First-principles data

[r2SCAN+rVV10//rev-vdW-DF2] reaction WBr5(g) + 2 SiH3N(CH3)2(g) → WSi2(s) + 2 HN(CH3)2(g) + 5/2 Br2(g) + 2 H2(g) (remark: this method missed its lab check, putting depositions too far uphill): electronic reaction energy = 2.78 eV, reaction free energy with each gas at 1 bar (200 °C) = 0.96 eV, reaction free energy with each gas at 1 bar (300 °C) = 0.59 eV, reaction free energy with each gas at 1 bar (400 °C) = 0.22 eV
[LAK on r2SCAN geometries] underdense amorphous InGaZnO4 of density 5.53 g/cm³, Zn atom (bonded to 5 O; 3.94 Å from the defect) at an O vacancy holding one H (charge -1; as H on metal; the missing O was bonded to 2 In and 1 Ga; nearest metals In at 1.4 Å, In at 2.1 Å, Ga at 2.7 Å, Ga at 3.2 Å and Zn at 3.2 Å) (remark: such values missed their lab check; a learned potential made the glass; it may ionize in a larger cell; metals trap two of the electrons, and in HSE06 such forms are almost never as stable as charge +1): quadrupole coupling C_Q of ⁶⁷Zn = 13.5 MHz
[r2SCAN molecular dynamics] carbon (C) (space group Fd-3m, no. 227), recoiling C atom, one simulation of a primary knock-on atom with 4 bonds to carbon, 0 K cell of 184 atoms, launched with 61.6 eV roughly 3° off [110] and 37° from head-on toward a bonded neighbor, launch line passing 0.1 Å from the carbon atom 2.5 Å ahead: kinetic energy of the struck atom (at 24.48 fs) = 2.65 eV, kinetic energy of the struck atom (at 35.74 fs) = 1.10 eV, kinetic energy of the struck atom (at 54.3 fs) = 0.06 eV, kinetic energy of the struck atom (at 81.19 fs) = 0.31 eV, kinetic energy of the struck atom (at 121.4 fs) = 0.75 eV, kinetic energy of the struck atom (at 180.97 fs) = 0.53 eV
[r2SCAN+rVV10] fully passivated Ge(100)-2×1 with one OH on each dimer atom along one side of the row and one H on each along the other, gain peak (mostly the antisymmetric C-H stretch of CH3 bonded to Si) in the infrared difference spectrum (after less before, reacting groups only, field normal to the surface, 20 cm-1 line width) of the step O-H* + SiMe3(NMe2) → O-SiMe3* + HNMe2, supercell cross-section 1.3 nm² (remark: the product may have lower forms): harmonic wavenumber = 3092 cm-1
[B2GP-PLYP-D3(BJ)//ωB97X-D3(BJ)] the gas-phase dissociative ionization e⁻ + Ni(CO)2(CNMe) → Ni(CO)(CNMe) + CO⁺ + 2 e⁻, CNMe: methyl isocyanide (remark: not checked against measurements): thermochemical threshold energy at 0 K = 15.76 eV
[rev-vdW-DF2] the reaction MoCl5* + AlH2* → MoCl4* + AlH2Cl* on Mo(110) (remark: this method missed its lab check; only an estimate, as no saddle converged): activation barrier from the separately adsorbed reactants = 0.29 eV
[r²SCAN] Si at the Ru/TiN coincidence phase boundary, (0001) plane of Ru against the N-terminated (111) plane of TiN, one solute per 1.01 nm² of interface, lattice-matched at 16:13 surface cells with a 13.9° twist, mismatch strain of 0.3% and 0.3% taken up by TiN (remark: not checked against measurements; an idealized interface, with no sites tried inside the TiN): segregation energy from a substitutional site in bulk Ru (negative if bound) (most stable site) = -0.54 eV
[B3LYP-D4/C-PCM with 12 explicit outer waters] aqueous-phase [Pt(C3H4N2)(OH)(H2O)2]+, square planar, singlet, ligand bound by 1 ring N, protonated at ring N; ligand, in any protonation state: pyrazole: mean bond length from Pt to the ligand's ring N = 1.993 Å, mean bond length from Pt to hydroxide = 2.007 Å, mean bond length from Pt to water = 2.079 Å, number of hydrogen bonds donated to the outer waters = 5, number of hydrogen bonds accepted from the outer waters = 2
[r2SCAN on HSE06 geometries] β-trisilicon tetranitride (space group P63/m, no. 176), P dopant on a N site (PN), charge +1, spin 1/2, on the N site with 3 Si at a mean 1.73 Å, about C3h symmetry, nucleus: P with 3 Si at 2.12 to 2.13 Å, part of the defect and with the most spin (remark: this charge is never the stable one; the isotropic part lacks core polarization): isotropic ³¹P hyperfine coupling a = 331 MHz, axial ³¹P hyperfine coupling b (A∥ = a + 2b) = 260 MHz
[r2SCAN+rVV10 on r2SCAN geometries] Cu atom dissolved interstitially in amorphous HfO2, ensemble mean over amorphous models, lowest-energy site in each (remark: not checked against measurements; a learned potential made the glass; charge or spin leaves the guest in some cells): transition level above valence band (+1/-1) = 3.40 eV
[HSE06 (partly with r2SCAN force constants) + T-matrix and Boltzmann transport] 4H-carborundum, F dopant on a C site (FC), 4H, C(h) site, q = +1, F off-site after relaxation, no phonon-carrier scattering, n_def = 1e20 cm⁻³ (remark: the same calculation in r2SCAN missed its lab check on dopants that give free carriers; the defect's scattering is probably a little low; from a small supercell, whose images affect the defect strongly): mean phonon-defect scattering rate (2 THz) = 1.1 ns⁻¹, mean phonon-defect scattering rate (3 THz) = 8.8 ns⁻¹, mean phonon-defect scattering rate (4 THz) = 190 ns⁻¹, mean phonon-defect scattering rate (6 THz) = 170 ns⁻¹, mean phonon-defect scattering rate (8 THz) = 110 ns⁻¹, mean phonon-defect scattering rate (12 THz) = 100 ns⁻¹
[RPBE on rescaled r2SCAN geometries] Cu (space group Fm-3m), N-S pair (interstitial N and S on Cu's site), 108-site supercell, 3.36 Å apart, sharing no host neighbours, N beside 6 Cu (remark: not checked against measurements): binding energy (positive if they attract) = 0.162 eV